r²SCAN gives the NaCl-type indium(III) arsenide(111) surface (terminated by a half-occupied layer of As over In) an isotropic part of the surface stress tensor (positive for tension) of 0.4 N/m. DD-RSH-CAM gives the Cu self-interstitial in chalcopyrite-type CuPN2 (remark: further charges may be stable) an E(1-/1+) - E_VBM of 3.99 eV and an E_CBM - E(1-/1+) of 0.14 eV. r²SCAN gives the triclinic silver dimolybdate(010) surface (terminated by O over O and Ag, from the bulk band edges) an ionization potential (IP) of 7.30 eV. r2SCAN+rVV10 gives a neutral Ga monovacancy in α-gallium(II) telluride (4i, frac. coords. 0.26 0 0.7, μ_Ga at the Ga-rich limit) an E_f of 1.90 eV. r²SCAN predicts that a (001) slab of tetragonal V2O(PO4) [I4_1/amd] (terminated by a half-occupied layer of V over 2 O) has a sphere-integrated magnetic moment of the topmost vanadium atoms of 1.55 μB. r²SCAN predicts that the (001) surface of Ti2Ni2Ir2ZnAl [P-4m2] (ending in half a plane of TiZn over NiIr) has a work function of 3.58 eV. r²SCAN predicts that the cubic platinum tin telluride PtSnTe(210) surface [P2_13] (terminated by Sn over Pt) has a surface energy γ of 0.90 J m⁻². r2SCAN+rVV10 gives the rhombohedral C8H2Mn2O6(02-21) surface [R-3] (terminated by a half-occupied layer of O over O, a half-occupied layer of O, C, H, Mn, HO, Mn, HC, O, C, C2O2, 2 C, MnC, C, O, CO, 2 C, 2 C, CO, O, C, MnC, 2 C, C2O2, C, O, HC, Mn, HO, Mn, H, C, 2 O, O, O, 2 O and C, from the bulk band edges) an electron affinity (EA) of 4.02 eV. r2SCAN+rVV10 predicts that a disordered solid solution of Tb0.5Bi1.5S3 [Pnma] has an alloy formation energy relative to the end members of 18.2 meV atom⁻¹, an Ω (regular solution model) of 0.243 eV per shared site, a theoretical density of 6.79 g cm⁻³ and a (V − V_Vegard)/V_Vegard of -1.0 %. r2SCAN+rVV10 predicts that the (100) surface of Y5PtBi2 [Pnma] (ending in Y over Y and 2 Bi) has a work function of 3.29 eV. r²SCAN predicts that one arsenic and one scandium atom with their lattice sites swapped in orthorhombic Sc5AsS4 [Immm] (charge: 0) (remark: ends as another defect, in which an exchanged atom lies far from the site that it was given) has an antisite pair formation energy (nearby sites) of 9.30 eV. HSE predicts that the orthorhombic Hf3O3N2(110) surface [Cmcm] (terminated by 2 N over O, from the bulk band edges) has an electron affinity (EA) of 1.75 eV.